crystal; system; theory; remark; classical activation energy for hole capture at charge -1, from the CC diagram [eV]; nonradiative hole capture barrier in the Marcus approximation, charge state -1 before capture [eV]
monoclinic HfO2; Pd_Hf defect, spin-polarized, total moment 0 μB at charge state 0 and 1 μB at charge state -1; HSE06; "the host also self-traps holes; such barriers missed their lab check, and real ones can be far lower"; 0.34; 0.26